DFT results

## hexagonal La2O3 in P-3m1, vanadium (V, which isn't a vacancy) on La's site, charge 0, spin 1, about C3v symmetry
PBEsol on HSE06 geometries results
integrated spin density summed over all La sites: 0.07 electrons
integrated spin density summed over all O sites: 0.17 electrons
integrated spin density summed over all V sites: 1.76 electrons